Computed values

formula	symmetry	method	E_f [eV/atom]
orthorhombic BaPd5Sb2	Immm, orthorhombic	r²SCAN	-0.58
orthorhombic PdIn3	Cmcm, orthorhombic	r²SCAN	-0.34
BaAg2Pa2S7	I4/mmm	r2SCAN+rVV10	-1.50
orthorhombic ordered Ba0.5Ca0.5Te	Pmmn, orthorhombic	r2SCAN+rVV10	-1.98
orthorhombic Tb3ReB7	Cmcm, orthorhombic	r²SCAN	-0.67
tetragonal SrAgAl3	I4mm, tetragonal	r²SCAN	-0.30
orthorhombic Au4BiSb	Amm2, orthorhombic	r²SCAN	0.07
orthorhombic Y8Rh3Pt2	Cmmm, orthorhombic	r²SCAN	-0.84
tetragonal Ba2USe2S2	I4/mmm, tetragonal	r2SCAN+rVV10	-2.11
tetragonal YPt2CuAl	I-4m2, tetragonal	r²SCAN	-0.94
tetragonal SmZn12	I4/mmm, tetragonal	r²SCAN	-0.23
monoclinic AsSAt	P2_1/c, monoclinic	r2SCAN+rVV10	-0.14